First-principles data

LuZnGaO4 in R3m, no. 160 by r²SCAN => volume 11.9 Å^3/atom
Ga4GeAs2Se in I-42m, no. 121 by r2SCAN+rVV10 => volume 23.0 Å^3/atom
BaCu2GeSe4 in P3_121, no. 152 by r2SCANh => volume 25.0 Å^3/atom
Mg2CdZnS4 in Pmn2_1, no. 31 by r²SCAN => volume 22.5 Å^3/atom